ordered HgSe<sub>0.5</sub>S<sub>0.5</sub> (space group I-42d, no. 122) was studied in r²SCAN+rVV10, where its magnetization M equals 0.00 μB/atom. MgNi2Sb (space group Fm-3m) was studied in r²SCAN+rVV10, where its magnetization M equals 0.00 μB/atom. Mg2IrAl (space group P63/mmc) was studied in DFT-r2SCAN, where its magnetization M equals 0.00 μB/atom. Nb<sub>8</sub>Tc (space group I4/mmm, no. 139) was studied in DFT-r2SCAN, where its magnetization M equals 0.00 μB/atom.